[r²SCAN] wurtzite GaN (P63mc), P on N's site next to interstitial Be, charge +2, Cs symmetry, local vibrational mode: the 6th highest of 6, in a phonon gap: fraction of the mode's kinetic energy on an N atom 1.70 Å from the defect's Be (largest fraction among 3 such atoms) = 0.35, KE(defect Be)/KE(mode) = 0.25, mode kinetic energy fraction on N at 1.70 Å from the defect Be atom (2nd highest value among 3 such neighbors) = 0.09, fraction of the mode's kinetic energy on an N atom 1.70 Å from the defect's Be (3rd largest fraction among 3 such atoms) = 0.07, greater of the fractional contributions to the mode kinetic energy from the 2 Ga neighbours 2.30 Å away from the Be of the defect = 0.06, squared amplitude of the normalised mass-weighted eigenvector on a Ga atom 2.30 Å from the defect Be, smaller of 2 such values = 0.05
[r²SCAN] molybdenite (molybdenum disulfide) (P63/mmc), Ti on the Mo site neighboring O on the S site, 2H polytype, at the measured lattice, charge -2, Cs symmetry, local vibrational mode: the 3rd highest of 3, mostly of atoms other than the defect's O, in a phonon gap: kinetic energy distribution (KED) fraction for one molybdenum atom 2.06 Å from the defect's oxygen = 0.17, kinetic energy distribution (KED) fraction for one molybdenum atom 2.05 Å from the defect's oxygen = 0.17, kinetic energy distribution (KED) fraction for one titanium atom 2.02 Å from the defect's oxygen = 0.17, mode KE fraction on one nearby S = 0.12
[r²SCAN] HZO (Pc), interstitial H atom neighboring La on the Zr site, polar orthorhombic phase, Hf and Zr in alternate (001) planes, charge -2, C1 symmetry, local vibrational mode: the highest of 3: KE(defect H)/KE(mode) = 0.98
[r²SCAN] bixbyite In2O3 (Ia-3), Hf on In's site next to interstitial O, charge -1, C1 symmetry, local vibrational mode: the 2nd highest of 5: fraction of the mode's kinetic energy on one O atom 2.55 Å from the defect O atom = 0.30, fraction of the mode's kinetic energy on one O atom 2.49 Å from the defect O atom = 0.28, KE(defect O)/KE(mode) = 0.16, mode KE fraction on one nearby O = 0.05, fraction of the mode's kinetic energy on one O atom 2.46 Å from the defect O atom = 0.04, fraction of the mode's kinetic energy on one O atom 2.64 Å from the defect O atom = 0.04
[r²SCAN] HfO2 (Pca21), F on O's site next to interstitial H, charge -2, at a 3-fold site of O, C1 symmetry, local vibrational mode: the 3rd highest of 3: KE(defect H)/KE(mode) = 0.78, squared amplitude of the normalised mass-weighted eigenvector on one O atom at a distance of 2.34 Å from the defect H = 0.07, squared amplitude of the normalised mass-weighted eigenvector on one O atom at a distance of 2.10 Å from the defect H = 0.04
[r²SCAN] zinc-blende GaSb (F-43m), Si on Sb's site next to a vacancy of Sb, charge +2, Cs symmetry, local vibrational mode: the highest of 3, mainly a stretch of Ga-Si: KE(defect Si)/KE(mode) = 0.79, kinetic energy distribution (KED) fraction for one gallium atom 2.38 Å from the defect's silicon = 0.13, greater of the fractional contributions to the mode kinetic energy from the 2 Ga neighbours 2.42 Å away from the Si of the defect = 0.03, squared amplitude of the normalised mass-weighted eigenvector on a Ga atom 2.42 Å from the defect Si, smaller of 2 such values = 0.03, angle between ⟨100⟩ and the displacement of the defect Si atom = 16 deg
[r²SCAN] wurtzite ZnO (P63mc), Ga on Zn's site next to N on O's site, charge 0, Cs symmetry, local vibrational mode: the 3rd highest of 4, mainly a stretch of Zn-N (remark: may lie within the host's longitudinal optical band): KE(defect N)/KE(mode) = 0.75, kinetic energy distribution (KED) fraction for one zinc atom 1.95 Å from the defect's nitrogen = 0.04, angle between the c axis and the displacement of the defect N atom = 17 deg
[r²SCAN] zinc-blende ZnSe (F-43m), N on Se's site next to a vacancy of Se, charge -1, Cs symmetry, local vibrational mode: the 2nd highest of 4 (remark: the structure may be metastable in r2SCAN): KE(defect N)/KE(mode) = 0.92, greater of the fractional contributions to the mode kinetic energy from the 2 Zn neighbours 1.98 Å away from the N of the defect = 0.04, squared amplitude of the normalised mass-weighted eigenvector on a Zn atom 1.98 Å from the defect N, smaller of 2 such values = 0.04, angle between ⟨110⟩ and the displacement of the defect N atom = 1 deg